First-principles data

Q: What does rev-vdW-DF2//r2SCAN+rVV10 give for the etch step F2(g) → F (on a further Si) + F (on its neighbour Si), with the surface's Si-Si and Si-Si parted, and Si-Si formed (the first reaction of F2 near the Si-Si back bond of (*Si)2(*SiH)SiH) on (2×1)-reconstructed Si(100) carrying one H on every dimer atom (1.18 nm² cell) (remark: not checked against measurements)?
A: The reaction energy ΔEr from the isolated reactants to the product is -5.81 eV.

Q: What does harmonic transition-state theory on r2SCAN+rVV10//rev-vdW-DF2 give for the elementary step CH3CH2CH3* → CH3CH2CH2* + H* at the Co/Si-terminated (110) surface of CoSi2 (remark: the same calculation in rev-vdW-DF2 missed its lab check on barriers)?
A: The log₁₀ of the forward rate constant kf (s⁻¹) at 200 °C is 2.3, the log₁₀ of the forward rate constant kf (s⁻¹) at 300 °C is 4.0, the log₁₀ of the forward rate constant kf (s⁻¹) at 400 °C is 5.2, the 300 °C reverse rate constant per site at unit coverages, log10(k/s⁻¹) is 4.2 and the common logarithm of the reaction probability per molecule striking the surface from the gas at 300 °C is -7.8.

Task: estimate the DFT-r2SCAN result for Ge replacing Y adjacent to an Y-site vacancy in cubic O3Y2 (in its lowest form at each charge) (remark: not checked against measurements).
Answer: relaxation volume in charge state -2 with the Fermi level at the valence band maximum 4.2 Å^3, relaxation volume ΔV_rel of the -2 charge state, Fermi energy at the conduction band edge -4.5 Å^3, min. slope of formation energy vs. (001) biaxial tensile strain across orientational variants of the defect, q = -2, EF = VBM -113 meV/%, largest (most positive) strain derivative of the formation energy among defect orientations, (001) biaxial tension, charge state -2, Fermi level at the valence band maximum 17 meV/%, dE_f/dε for uniaxial stress ∥ [110] (ε > 0 in tension, q = -2, EF = E_VBM, min. over orientations) -134 meV/% and upper limit over orientations of the formation energy vs. tensile strain slope, uniaxial stress along [110], charge -2, Fermi energy at the valence band edge 96 meV/%

Q: What does DFT-r2SCAN give for an O atom (bonded to 2 In and 1 Ga; 2.74 Å from the defect) at an O vacancy with one H 3.4 Å away (charge -1; as H on metal; the missing O was bonded to 1 In, 1 Ga and 2 Zn; the metals nearest to the vacant site are In at 1.4 Å, In at 2.1 Å, In at 2.1 Å, Zn at 3.0 Å and Ga at 3.4 Å) in amorphous In-Ga-Zn oxide (In:Ga:Zn = 4:2:3) (remark: such values missed their lab check; a learned potential made the glass; metals trap two of the electrons, and in HSE06 such forms are almost never as stable as charge +1)?
A: The C_Q(¹⁷O) is 4.86 MHz and the asymmetry parameter of the nuclear quadrupole interaction is 0.52.

Q: What does r2SCAN + T-matrix and Boltzmann transport give for Pb on Ga's site in β-Ga2O3 (space group C2/m) (octahedral Ga site, charge +1, no free-carrier scattering, 1e20 defects/cm³, averaged over directions) (remark: this method missed its lab check on dopants that give free carriers; the defect's scattering is probably a little low; probably a little high, from the phonon mesh)?
A: The relative lowering of the 300 K lattice thermal conductivity is 25 % and the additional thermal resistivity at 300 K is 18 m K/kW.

Task: estimate the RPBE//rev-vdW-DF2 result for Co(PF3)3 on Co(0001) (remark: the same calculation in rev-vdW-DF2 missed its lab check; a bond is so stretched that an adsorbate may be little more than its pieces; a ligand is bound by another atom than usual; some starts fell apart, so it may be short-lived).
Answer: formation energy referenced to solid Co and gas-phase HF, PH3 and H2 -3.87 eV

Q: What does rev-vdW-DF2 give for Al(CH3)3 adsorbed on Al-terminated Al3Ta(110) precovered with 17.2 Al per nm² (1.4 nm² cell) (remark: this method missed its lab check on clean surfaces)?
A: The ΔE_ads (negative for stable adsorption) is -0.71 eV.

Q: What does DFT-r2SCAN give for the (311) facet of Pt (space group Fm-3m, cubic) (15.4 Å slab, relaxed in the 1×1 cell, cut between atomic planes 1.19 Å apart) (remark: a lower, probably false magnetic state was set aside)?
A: The work function is 5.6 eV.
Experiment gives Pt (Fm-3m) a work function of 5.64 eV (polycrystal, photoelectric effect).

Q: What does r2SCAN+rVV10 give for the band of the Hf-N stretch of N bonded to two C and Hf (mixed with the rock of CH3 bonded to N; rock of CH3 bonded to C; one mode per cell) at the reacting site after the step N-H* + Hf(NEtMe)4 → N-Hf(NEtMe)3* + HNEtMe on AlN(10-10) with 1 ML NH2 atop surface Al and 1 ML H atop surface N (one per site) (0.9 nm² cell) (remark: noisy force constants; the product may have lower forms)?
A: The Cartesian interatomic force constant along the bond is 12.6 eV/Å² and the relative weight of the specified vibration in the band is 21 %.

Q: What does DD-RSH-CAM give for B at an interstitial site in zircon (O4SiZr) (remark: a lower state may be missing; this method missed its lab check)?
A: The highest stable charge state is 3 e and the lowest thermodynamically stable charge state is -3 e.

Task: estimate the DFT-HSE06 result for Ge on La's site next to interstitial H in hexagonal La2O3 (space group P-3m1) (charge +1, spin 1/2, about Cs symmetry, nucleus: O with 1 Ge at 1.88 Å and 3 La at 2.52 to 2.60 Å, 1.88 Å from the atom with the most spin) (remark: this charge is never the stable one).
Answer: integrated p spin density inside the atomic PAW sphere 0.090 electrons

Task: estimate the ωB97X-D3(BJ) result for the transition state of the gas-phase ligand exchange Pt(acac)2 + SiH2Cl2 → PtH(acac) + SiHCl2OC(CH3)(CHC(CH3)(O)) (singlet path; acac: acetylacetonate).
Answer: d(Pt–O) of the breaking bond 1.98 Å, MBO(Pt–O) for the breaking bond 0.77, d(Si–H) of the breaking bond 1.52 Å, MBO(Si–H) for the breaking bond 0.75, forming Pt–H bond length 1.85 Å and Mayer bond order of the developing platinum–hydrogen bond 0.26